DFT results

Task: estimate the r2SCAN on r2SCAN+rVV10 geometries result for a Cl atom (in ClSb; bonded to Sb; accepting an H bond from O) of the adsorbed product of the step O-SbCl2* + H → O-SbCl* + HCl (earlier: SbCl3 binds at O-H and loses Cl as HCl) on (101) face of alpha-cristobalite SiO2 carrying 4.9 hydroxyls per square nanometre as single silanols (coverage = 0.61/nm2) (remark: the product may have lower forms).
Answer: Bader charge of Cl (ground state) -0.60 e